amorphous InGaZnO4 generated with a cooling rate of 270 K/ps, O atom (bonded to 3 Zn; to 4 Zn without the defect; 2.69 Å from the defect) at interstitial H (charge +1; as a hydroxyl; nearest metals Zn at 2.3 Å, In at 2.6 Å, Ga at 2.6 Å, Zn at 2.7 Å and In at 3.0 Å) by DFT-r2SCAN (remark: not checked against measurements; a learned potential made the glass; without the cell's charged background, about 0.2 eV higher per unit of positive charge; with the core hole its sign may differ) → initial-state O 1s binding-energy shift (relative to its element's mean in the defect-free film) -0.38 eV, initial-state O 1s binding-energy shift (relative to the same atom without the defect) -0.82 eV